Simulation summary

With BEEF-vdW, we obtain for tetragonal TiNiPt<sub>5</sub> (space group P4/mmm) a near-Fermi-level density of states (DOS, window half-width ≈ 0.2 eV) of 1.438 states/eV per atom, a degree of spin polarisation around E<sub>F</sub> of -24.54 % and a max. atomic spin moment m<sub>s</sub> of 0.717 Bohr magnetons.
With r²SCANh, we obtain for hexagonal RbZnAs (space group P6<sub>3</sub>/mmc) (on the lattice of KZnAs) a theoretical lowest direct band-gap energy E<sub>dir</sub> of 1.527 eV.